When the gas-phase dissociative electron attachment e⁻ + HfCl2(OtBu) → HfCl2⁻ + OtBu is calculated with ωB97M-V//ωB97X-D3(BJ) (remark: not checked against measurements), the thermochemical threshold at 0 K is 3.99 eV.
We ran ωB97M-V//ωB97X-D3(BJ) on the gas-phase DEA reaction PtCl(CO) + e⁻ → Pt(CO)⁻ + Cl (remark: not checked against measurements; unsure, as CCSD(T) disagrees) and found that its thermochemical threshold at 0 K is 2.34 eV.